Computed values

Calculations on an O atom (in ClMoO2; bonded to Mo) of reacted MoO2Cl2 (split into ClMoO2 (on O and Y) and Cl (on Y)) on bare (111) surface of cubic bixbyite Y₂O₃ (coverage 0.52 per nm²) with r2SCAN+rVV10 (remark: other products may be lower) yield an O–Mo bond length of 1.68 Å and a height h above the top non-H atom of the adsorbate-free slab of 2.4 Å.